Calculations on cubic SrTiO3 (space group Pm-3m) (uniaxial strain ε = +2% along [110]) with PBEsol yield a m_h* (harmonic average over directions) of 1.136 m_0, an E(ε) − E(0) of 4.163 meV/atom and a uniaxial normal stress (compression negative) of 5.577 GPa.